First-principles data

DFT (PBEsol) predicts that orthorhombic Cu$_3$AsS$_4$ (Fmm2) (remark: doubtful: it relaxed to a cell whose proportions differ from the given one's by over 8%) has a reflectance at 589 nm of 32.15 %, a n at 589 nm of 3.242, an optical constant k at λ = 589 nm of 1.057, a n at 193 nm of 2.592 and an optical constant k at λ = 193 nm of 1.678. Experiment gives Cu3AsS4 (enargite, Pmn21) a refractive index of 3.089 (middle principal value).